Calculated properties

Compound; Space group; Case; Functional; Result
SnTe2; P63/mmc; on the lattice of TiTe2; DFT-HSE06; calculated band-gap energy 0.00 eV
scheelite-type NaBiW2O8; I-4; -; DFT-PBEsol; E_form -2.04 eV atom⁻¹